DFT results

According to HSE06 on r2SCAN geometries, an O atom (bonded to 2 Ga and 2 Zn; 2.88 Å from the defect) at interstitial H (charge -1; as H on metal; nearest metals Ga at 1.6 Å, Ga at 2.5 Å, Ga at 2.8 Å, Ga at 3.0 Å and Ga at 3.3 Å) in non-crystalline Ga-Zn oxide of metal composition Ga:Zn = 5:1 (remark: such values missed their lab check; a learned potential made the glass; usually not the lowest form at this charge; the sign means little, as η is near 1) has a nuclear quadrupole coupling constant C_Q of ¹⁷O of 2.42 MHz.